Simulation summary

[r²SCAN] cubic Ag3Ge2Si3P6 (I-43m, No. 217): mean atomic volume = 19.0 Å3/atom
[r2SCAN+rVV10] trigonal LaOSe (P-3m1, No. 164): mean atomic volume = 22.6 Å3/atom